{"compound": "film of cubic PtIn2(111) on hexagonal Zr5Ge3(0001)", "method": "r2SCAN+rVV10", "work of separation W_sep [J/m2]": 3.19, "shortest film–substrate distance [angstrom]": 2.79, "work function of PtIn2 minus that of Zr5Ge3 [eV]": 1.18}
{"compound": "film of cubic LaZn(111) on rhombohedral Al2O3(01-12)", "method": "r2SCAN+rVV10", "shortest film–substrate distance [angstrom]": 2.27, "interface dipole potential step ΔV [eV]": 0.11}
{"compound": "F as an interstitial at the interface of NiSi2(001) on Si(001)", "system": "1.69×10¹⁴ per cm²", "method": "DFT-HSE06", "remark": "another sort of site lies lower; an idealized interface; the same calculation in r2SCAN failed its lab check", "interfacial segregation energy (Si bulk reference) [eV]": -1.12, "dopant energy at the interface relative to that in bulk NiSi2 [eV]": -2.26, "E(impurity in NiSi2) − E(impurity in Si) [eV]": 1.14, "change in n-type Schottky barrier height (doped − undoped) [eV]": 0.22}
{"compound": "tetragonal AgAlSe2(103) covered by tetragonal AgInSe2(103)", "method": "r2SCAN+rVV10 with HSE06 band edges", "remark": "not checked against measurements", "valence band lineup (AgInSe2 measured from AgAlSe2) [eV]": 0.35, "conduction band lineup (AgInSe2 measured from AgAlSe2) [eV]": -1.08}
{"compound": "TaNi2 on top of InP(110)", "method": "r2SCAN with HSE06 band edges", "remark": "this method failed its lab check", "Schottky barrier Φ_n [eV]": 0.30, "Schottky barrier Φ_p [eV]": 1.03}
{"compound": "AlAs1−xPx (x = 0.625)/AlxGa1−xP (x = 0.25) heterostructure, coherently strained to (001)-oriented Al0.1875Ga0.8125P", "method": "HSE06 with spin–orbit coupling", "conduction band lineup (Al0.25Ga0.75P measured from AlAs0.375P0.625) [eV]": 0.445, "valence band lineup (AlAs0.375P0.625 measured from Al0.25Ga0.75P) [eV]": -0.123, "calculated band gap E_g of AlAs0.375P0.625 [eV]": 1.913, "calculated band gap E_g of Al0.25Ga0.75P [eV]": 2.235}
{"compound": "YSi on top of InP(100)", "method": "DFT-r2SCAN", "γ_int [J/m2]": -0.34}
{"compound": "monolayer GaSe stacked on monolayer MoxW1−xSe2 (x = 0.25)", "method": "r2SCAN+rVV10", "areal binding energy [meV Å⁻²]": 14.56, "d_interlayer [angstrom]": 3.53, "potential step due to the interface dipole [eV]": -0.03}
{"compound": "Pm-3m HoTl(110) on P6/mmm TaB2(10-11)", "method": "r2SCAN+rVV10", "work of separation W_sep [J/m2]": 2.33, "shortest film–substrate distance [angstrom]": 2.46, "work function of HoTl minus that of TaB2 [eV]": -0.66}
{"compound": "film of hexagonal K3Sb(0001) on cubic BAs(111)B", "method": "r2SCAN+rVV10", "work of separation W_sep [J/m2]": 1.11, "shortest film–substrate distance [angstrom]": 3.21}
{"compound": "largely disordered LuTa/ZrO2 interface", "method": "DFT-r2SCAN", "remark": "a learned potential made the glass; this method failed its lab check", "effective gate work function φ_m,eff [eV]": 3.523}
{"compound": "orthorhombic ZrO2(100) covered by rhombohedral BaSnF6(10-10)", "method": "r2SCAN+rVV10 with HSE06 band edges", "valence band lineup (BaSnF6 measured from ZrO2) [eV]": -3.04, "conduction band lineup (BaSnF6 measured from ZrO2) [eV]": -0.79}
{"compound": "NiGe on ZnSe(001)", "method": "r2SCAN with HSE06 band edges", "remark": "this method failed a lab check: a barrier's change between two contacts on one III–V crystal; this method failed a lab check: a barrier's change between two nitrides or other such compounds on Si or Ge", "Schottky barrier Φ_n [eV]": 1.04, "Schottky barrier Φ_p [eV]": 1.25}
{"compound": "cubic PbSe(110) covered by orthorhombic Sr2SnS4(100)", "method": "r2SCAN+rVV10 with HSE06 band edges", "valence band lineup (Sr2SnS4 measured from PbSe) [eV]": -1.87}
{"compound": "YAu on top of ZnTe(001)", "method": "r2SCAN with HSE06 band edges", "remark": "this method failed its lab check", "Schottky barrier Φ_n [eV]": 0.74, "Schottky barrier Φ_p [eV]": 1.22}
{"compound": "film of cubic BaF2(110) on 1L HfS2", "method": "r2SCAN+rVV10", "remark": "an idealized interface; this method failed its lab check", "ion-clamped inverse interfacial capacitance C_i⁻¹ [m²/F]": 9.5, "EOT increase with ions held fixed [angstrom]": 3.3}
{"compound": "film of hexagonal BN(0001) on cubic Fe(110)", "method": "r2SCAN+rVV10", "remark": "an idealized interface; this method failed its lab check", "ion-clamped inverse interfacial capacitance C_i⁻¹ [m²/F]": -4.0, "EOT increase with ions held fixed [angstrom]": -1.4}
{"compound": "orthorhombic YF3(101) covered by monoclinic GeS2(001)", "method": "r2SCAN+rVV10 with HSE06 band edges", "valence band lineup (GeS2 measured from YF3) [eV]": 3.61, "conduction band lineup (GeS2 measured from YF3) [eV]": -3.24}
{"compound": "LaOCl(001) covered by Ru(0001)", "method": "r2SCAN+rVV10", "vertical distance across the interface [angstrom]": 2.32}
{"compound": "film of cubic FeSi(110) on cubic AlP(110)", "method": "r2SCAN+rVV10", "work of separation W_sep [J/m2]": 2.09, "shortest film–substrate distance [angstrom]": 2.26, "interface dipole potential step ΔV [eV]": 0.87}
{"compound": "orthorhombic Zn2SnO4(010) [spinel (110)] covered by tetragonal PrOBr(001)", "method": "r2SCAN+rVV10 with HSE06 band edges", "remark": "4f levels left out", "valence band lineup (PrOBr measured from Zn2SnO4) [eV]": -1.49, "conduction band lineup (PrOBr measured from Zn2SnO4) [eV]": 1.07}
{"compound": "brookite-type TiO2(110) covered by Re(0001)", "method": "r2SCAN+rVV10", "vertical distance across the interface [angstrom]": 1.84}
{"compound": "BaTiO3/KTaO3 heterostructure, coherently strained to (001)-oriented BaTiO3", "method": "a dielectric-dependent hybrid with spin–orbit coupling", "remark": "this method failed a lab check: barrier for electrons", "conduction band lineup (KTaO3 measured from BaTiO3) [eV]": 0.168}
{"compound": "Ga(010) on Mo2C(110) (ζ-Fe2N structure)", "method": "r2SCAN+rVV10", "remark": "this method failed its lab check", "work of separation W_sep [J/m2]": 3.49, "adhesion energy W_ad (capped at twice the metal's surface energy) [J/m2]": 2.64, "contact angle [deg]": 0}